DFT results

HSE12s run on TiCu2F8 (space group P-3m1) finished: largest spin moment on one atom = 0.908 μB
DFT-r2SCAN run on Rb2HfClBr5 (space group I4mm), neutral Br-on-Cl antisite, 36-atom cell finished: mean outward shift of the defect site's first shell of neighbours = 0.061 Å, largest shift of a host atom = 0.061 Å
r2SCAN+rVV10 run on Mn3AuN (space group Pm-3m) (remark: not the ground state) finished: density of states within about 0.4 eV of the Fermi level = 0.257 states/eV per atom, spin polarisation near the Fermi level = -18.90 %, largest spin moment on one atom = 3.463 μB
DFT (LDA) run on SnInI3 (space group C2/m, #12) finished: hole mass (harmonic mean over directions) = 0.572 m_e
N12 run on AgPdY2 (space group P4/mmm, #123), neutral Pd monovacancy, 32-atom supercell, referenced to the pure elements (remark: doubtful: it includes the strain energy of another functional's geometry) finished: formation energy = 2.29 eV
vdW-DF-cx run on Fe2YGeP (space group I4mm, #107), neutral Y monovacancy, cell size N_atoms = 25 (remark: doubtful: the average over energy may be far from the value at the Fermi level itself, and can even change the other way) finished: density of states within about 0.4 eV of the Fermi level = 0.766 states/eV per atom
DFT-r2SCAN run on ordered Mg0.2Cd0.4Hg0.4Se (space group I-4m2, #119), (100) facet, film thickness 6.5 Å finished: ionization energy = 5.61 eV
DFT-PBEsol run on AlMo2TiC2 MAX phase finished: bulk modulus = 235 GPa
DFT-r2SCAN run on Fe3W2P (space group P6_3/mmc, #194), (10-10) facet, film thickness 4.1 Å finished: surface energy = 3.07 J/m²
DFT-r2SCAN run on Al4IrYSi2 (space group P4/mmm, #123), Fe dopant on an Al site, 1 in every 16 substituted finished: substitution energy = 0.33 eV
AM05 run on AlGa5P3As3 (space group P3m1, #156), Hg dopant on a Ga site (site 1 of 5), 1 in every 15 substituted (remark: doubtful: it includes the strain energy of another functional's geometry) finished: substitution energy = 1.52 eV
DFT-r2SCAN run on BaRhIn2 (space group Cmcm), (001) surface, 12.0 Å film finished: work function = 3.65 eV
PBEsol+DMFT run on Rh2FeSe4 (space group P-1, #2), Cr dopant on a Fe site, 1 in every 4 substituted finished: largest lasting moment of a d shell in the paramagnet = 3.036 μB, largest instantaneous moment of a d shell = 3.330 μB
DFT-r2SCAN run on Au9CuIn2 (space group P4/mmm), Ag substituting for Au (site 4 of 4), 1 in 18 finished: substitution energy = -0.04 eV
DFT-HSE06 run on SrLaAsS (space group R3m), (11-20) surface, 6.5 Å film finished: calculated band gap = 0.98 eV
DFT-PBEsol run on Nb6Si5 (space group C2/c, #15), neutral Nb monovacancy (5-fold site), 44-atom simulation cell, Si-rich chemical potentials finished: formation energy = 1.41 eV
BEEF-vdW run on W3Re2Ta2 (space group Cm, #8) finished: density of states within about 0.4 eV of the Fermi level = 0.520 states/eV per atom
DFT-HSE06 run on GeSi2 (space group I4_1/amd, #141), (110) facet, slab thickness 6.9 Å, H-passivated finished: electron affinity = 3.24 eV
DFT-r2SCAN run on InMg2SbN4 (space group Pmn2_1, #31), Bi dopant on a Sb site, 1 in every 4 substituted finished: substitution energy = 2.01 eV
DFT-PBEsol run on CaHfIr (space group P4/nmm), (100) surface, 4.5 Å film finished: surface energy = 1.11 J/m²
PET-OMat-S (machine-learned potential) run on Ta3Se4 (space group P63/m) finished: formation energy = -0.73 eV per atom
PET-OMat-S (machine-learned potential) run on In3Pd2RuMg3 (space group P-62m, #189) finished: elastic constant C44 = 31.68 GPa, highest zone-centre vibration of the computed cell = 232.4 cm⁻¹, Poisson's ratio (Hill average) = 0.356, longitudinal speed of sound in a polycrystal = 3.866 km/s, transverse speed of sound in a polycrystal = 1.827 km/s, elastic Debye temperature = 229.2 K
SevenNet-0 (machine-learned potential) run on Si2GeO6 (space group Cm, #8) finished: bulk modulus = 206 GPa
DFT-r2SCAN run on TaYN2O (space group Pmc2_1, #26), (110) facet, film thickness 9.0 Å finished: surface energy = 2.11 J/m²
TASK run on TaPtAl (space group F-43m), neutral Al vacancy, 24-atom cell (remark: doubtful: the moment doesn't fit the electron count, so bands are partly filled on this k-mesh) finished: net spin moment of the cell = 1.673 μB, largest spin moment on one atom = 0.331 μB
DFT-PBEsol run on Al2Ag2La (space group P4/nmm, #129), neutral Al monovacancy (5-fold site), 40-atom supercell, referenced to the pure elements finished: formation energy = 1.61 eV
DFT-PBEsol run on Sn3Zr5N (space group P6_3/mcm, #193), neutral Zr self-interstitial, 36-atom supercell, referenced to the pure elements finished: formation energy = 5.16 eV
DFT-PBEsol run on InZn2LaMg (space group I-4m2, #119) finished: density of states within about 0.2 eV of the Fermi level = 0.607 states/eV per atom, shear modulus (Hill average) = 38.95 GPa, Young's modulus (Hill average) = 97.27 GPa, elastic constant C11 = 111.8 GPa, elastic constant C12 = 30.46 GPa, elastic constant C13 = 48.99 GPa
DFT-PBEsol run on Ti2SnN (space group R3m), (11-20) surface, 6.1 Å film finished: surface energy = 1.78 J/m²
MS-PBEl run on CaSrSi (space group F-43m, #216), (110) facet, film thickness 10.4 Å finished: electron affinity = 2.33 eV
DFT-HSE06 run on BaTiO3 (space group P21/m), Y substituting for Ba, 1 in 6 finished: calculated widest gap near the Fermi level = 3.835 eV, calculated gap between filled and empty levels = 1.499 eV, net spin moment of the cell = 1 μB, largest spin moment on one atom = 0.596 μB; vs measured: undoped BaTiO3 (tetragonal, P4mm): band gap = 3.3 eV
DFT-HSE06 run on V2Sn (space group I4/mmm), (110) surface, 11.4 Å film finished: work function = 4.40 eV